RuCo2Si6 (P-3m1), (11-20)-plane biaxial strain: +2%, cell clamped out of plane / GGA-PBEsol / avg. NN distance r_NN: 2.319 Å / minimum first-shell distance around Ru: 2.457 Å / maximum distance from Ru to its first-shell neighbors: 2.560 Å
HfZrSeS3O2, nanosheet, in-plane strain: +1%, biaxial / GGA-PBE / CBM effective mass: 0.76 m_0
AuAlO2 (R-3m) / GGA-PBE / CBM effective mass: 0.52 m_0
LuAgS2 (I41/amd), (100)-plane biaxial strain: +1.6%, cell clamped out of plane / GGA-PBEsol (remark: without LO-TO splitting) / highest optical phonon frequency at Γ: 296 1/cm
Sn2ZrTiO6 (Pmm2) / GGA-PBE / ΔH_f: -2.4 eV/atom
La3FeAl2O9 (Cmmm) / r2SCAN+rVV10 / net spin moment: 0.1 μB per atom
Bi2AuCuS4 (Pm), under biaxial strain of +1.5% in the (001) plane / GGA-PBEsol / maximum distance from Bi to its first-shell neighbors: 3.394 Å / strain along the (001) plane normal: -1.651 %
Sb2SeTe2, nanosheet / HSE / calculated band gap: 1.1 eV